When BTe in R-3m is calculated with r²SCAN+rVV10, the computed least direct gap with spin-orbit coupling is 2.53 eV.

We ran r²SCAN+U shifted to the HSE06 gap on NaYCoWO<sub>6</sub> in P2<sub>1</sub> and found that its onset of direct absorption at 1 per μm is 3.89 eV, its computed onset above band gap is 0.19 eV, its onset of direct absorption at 10 per μm is 4.28 eV, its direct absorption at 589 nm is 0.00 per μm and its efficiency of an ideal solar cell 0.5 μm thick by direct absorption is 0.2 %.

We ran r2SCAN on MgHfP2 in R-3m and found that its volume is 18.7 Å³/atom.

When BaRhGa<sub>6</sub> in P4/mmm is calculated with r2SCAN, the permittivity at 633 nm (ε1) is -9.9 and the permittivity at 633 nm (ε2) is 20.

When chalcopyrite CuAlS<sub>2</sub> is calculated with r2SCAN, the mean electron effective mass is 0.39 m_e. Measurements on it find an electron mass of 0.12 m_e (single crystal, exciton reflectivity analysis).

When ScW<sub>2</sub>Mo<sub>8</sub> in C2/m is calculated with r2SCAN, the shear modulus is 112 GPa, the Young's modulus is 291 GPa, the Poisson ratio is 0.30, the density is 11.1 g/cm³, the hydrostatic bulk modulus is 241 GPa and the universal anisotropy index is 0.22.

We ran r²SCAN shifted to the HSE06 gap + spin-orbit coupling on LaBiCu<sub>2</sub>O<sub>2</sub>Se<sub>2</sub> in P4mm and found that its computed onset above band gap is 0.05 eV, its onset of direct absorption at 10 per μm is 1.79 eV, its direct absorption at 589 nm is 19 per μm and its efficiency of an ideal solar cell 0.5 μm thick by direct absorption is 24.1 %.

When Y4GePTe2 in P2/m is calculated with r²SCAN+rVV10, the electrons per atom (filled shells, Y 4d) is 2.0, the electrons per atom (filled shells, Ge 4s) is 1.3, the band centre from the Fermi level (filled shells, Ge 4s) is -8.39 eV, the electrons per atom (filled shells, Ge 4p) is 3.3, the band centre from the Fermi level (filled shells, Ge 4p) is -1.90 eV and the electrons per atom (filled shells, P 3p) is 4.0.

We ran r2SCAN on Rh<sub>2</sub>Te<sub>3</sub> in R-3c and found that its mean Bader basin volume (Rh) is 18.1 Å³ and its mean Bader basin volume (Te) is 26.6 Å³.

We ran r²SCAN+rVV10 on KMgInBr6 in P-31c and found that its formation energy is -1.45 eV/atom.

When MgSeO3·2H2O in P21/c is calculated with r2SCAN, the mean Bader charge (Mg) is 1.77 e, the mean Bader charge (H) is 0.63 e, the mean Bader charge (Se) is 2.07 e and the mean Bader charge (O) is -1.28 e.

When Ba<sub>2</sub>CuTi<sub>2</sub>F<sub>14</sub> in C2/c is calculated with r²SCAN+U, the mean Bader basin volume (Ba) is 23.8 Å³, the mean Bader basin volume (Cu) is 9.3 Å³, the mean Bader basin volume (Ti) is 6.5 Å³ and the mean Bader basin volume (F) is 14.4 Å³.

We ran r²SCAN+U on MnHfSnO<sub>6</sub> in P4<sub>2</sub>nm and found that its computed least direct gap is 1.62 eV and its computed band gap with spin-orbit coupling is 1.62 eV.

When Ba<sub>2</sub>SrZn<sub>2</sub> in Cmmm is calculated with r2SCAN, the mean Bader basin volume (Ba) is 37.2 Å³, the mean Bader basin volume (Sr) is 62.7 Å³ and the mean Bader basin volume (Zn) is 35.8 Å³.

When LaAgSnSe<sub>3</sub> in P2<sub>1</sub>/m is calculated with r²SCAN+rVV10, the electrons per atom (filled shells, Ag 4d) is 9.8, the band centre from the valence band top (filled shells, Ag 4d) is -4.13 eV, the electrons per atom (filled shells, La 5d) is 1.8, the electrons per atom (filled shells, La 4f) is 0.2, the band centre from the valence band top (filled shells, La 4f) is -1.66 eV and the electrons per atom (filled shells, Sn 5s) is 1.9.

When C14H11LiO4 in P-1 is calculated with r²SCAN+rVV10 shifted to the HSE06 gap, the refractive index at 589 nm (at 38° from b) is 1.49, the refractive index at 589 nm (at 38° from a) is 1.92 and the refractive index at 589 nm (at 52° from c) is 1.98.